DFT results

[LAK on r2SCAN geometries] InGaZnO₄ (amorphous, quench rate = 270 K/ps), Zn atom (bonded to 5 O at 1.97 to 2.12 Å), non-defective cell, melt-quench realization 6 (remark: such values missed their lab check; a learned potential made the glass; the sign means little, as η is near 1): quadrupole coupling C_Q of ⁶⁷Zn = -6.1 MHz